Simulation summary

Compound; Space group; Method; Result
orthorhombic In2CaSe4; Cmcm; r2SCAN+rVV10; "calcium electric field gradient (V_zz) 2.16 ×10²¹ V/m²; EFG asymmetry parameter η at the Ca site 0.48; modulus of the calcium nuclear quadrupole coupling e²Qq/h 2.13 MHz; highest pure quadrupole resonance frequency of calcium 0.445 MHz; indium electric field gradient (V_zz) -12.0 ×10²¹ V/m²; EFG asymmetry parameter η at the In site 0.04"
teepleite (Na2BO4H4Cl); -; r2SCAN with spin–orbit coupling; "SOC-induced valence-band spin splitting 0.00 meV; valence-band spin-splitting constant 0.00 eV Å; spin-splitting energy ΔE (CB) 0.00 meV; linear spin-splitting coefficient of the conduction band 0.00 eV Å"
cubic PtRuZrMg; F-43m; r²SCAN; "Zr 4d PDOS at E_F (states/eV/Zr atom) 0.15; Ru 4d PDOS at E_F (states/eV/Ru atom) 0.16; Pt 5d PDOS at E_F (states/eV/Pt atom) 0.077"
orthorhombic V5Si; Cmmm; r²SCAN; "V 3d PDOS at E_F (states/eV/V atom) 0.95; Si 3p PDOS at E_F (states/eV/Si atom) 0.11"
AcPuN2I; P21/m; r2SCAN+rVV10; energy separation to the next valence band of the same spin 0.11 eV
triclinic C9H9N3O6; P-1; r2SCAN+rVV10; mean atomic volume 9.3 Å³/atom
rhombohedral LiGe3SbTe5; R3m; r2SCAN+rVV10; "average Bader volume of Li 4.2 Å³; average Bader volume of Ge 20.7 Å³; average Bader volume of Sb 24.7 Å³; average Bader volume of Te 36.5 Å³"
tetragonal Ba8As5H; I-4; r²SCAN; r²SCAN energy gap without spin-orbit interaction 1.50 eV
orthorhombic PtNiFeTi; Pmmm; r²SCAN; "CIE L* 85; CIELAB red-green coordinate a* -1; CIE 1976 b* coordinate 4; chroma C* 4"
Fr4Ca3Cl10; I4/mmm; r2SCAN+rVV10; heat of formation -2.62 eV per atom
kappa-Mo4Hf9Ge; -; r²SCAN; "single-crystal elastic constant C11 208 GPa; single-crystal elastic constant C12 95.4 GPa; single-crystal elastic constant C13 112 GPa; single-crystal elastic constant C33 253 GPa; single-crystal elastic constant C44 75.0 GPa"
hexagonal Ga3CoY3Si2; P-62m; r²SCAN; "d ln μ/d ln V of the magnetic moment μ 12.9; bulk modulus −V(∂P/∂V) 91.1 GPa"